Computed values

Within GW (G0W0@PBE), Tl2ZrBr5I (I4mm) is found to have a theoretical smallest valence-to-conduction band gap at the same k-point of 4.082 eV.

BaTl2S2Se2 (Cccm) was studied in r2SCAN0, where its theoretical smallest valence-to-conduction band gap at the same k-point equals 3.041 eV.